Simulation summary

low-density amorphous InGaZnO4 (4.75 g/cm³), Zn atom (bonded to 4 O; 3.61 Å from the defect) at an O vacancy holding one H (charge -1; as H on metal; the missing O was bonded to 2 In and 1 Ga; nearest metals Ga at 1.7 Å, In at 1.9 Å, Ga at 3.3 Å, Zn at 3.6 Å and In at 3.7 Å) by LAK on r2SCAN geometries (remark: such values missed their lab check; a learned potential made the glass; it may ionize in a larger cell; metals trap two of the electrons, and in HSE06 such forms are almost never as stable as charge +1) -> quadrupole coupling C_Q of ⁶⁷Zn 29.4 MHz